{"compound": "GaAl5", "space_group": "C2/m", "system": "(100) surface, 18.1 Å film", "method": "DFT (PBEsol)", "mean distance to the nearest neighbour [Å]": 2.798, "distance between the film's outermost nuclei [Å]": 16.19, "shortest distance between two atoms [Å]": 2.785}
{"compound": "orthorhombic PtSi2C2Sn(010) surface", "space_group": "Imm2", "system": "t_film = 4.8 Å", "method": "DFT (PBE)", "mean distance to the nearest neighbour [Å]": 1.977, "distance between the film's outermost nuclei [Å]": 3.675, "shortest distance between two atoms [Å]": 1.779}
{"compound": "MnAsS3", "system": "atomically thin sheet", "method": "DFT (PBEsol)", "remark": "not the ground state", "mean distance to the nearest neighbour [Å]": 2.321, "height between the outermost atoms [Å]": 2.736, "lattice constant a [Å]": 6.038, "mean distance from As to its 4 nearest neighbours [Å]": 2.437}
{"compound": "B2 NiAl", "space_group": "Pm-3m", "system": "(110) surface, 10.2 Å film", "method": "DFT (PBE)", "mean distance to the nearest neighbour [Å]": 2.468, "distance between the film's outermost nuclei [Å]": 8.335, "shortest distance between two atoms [Å]": 2.422}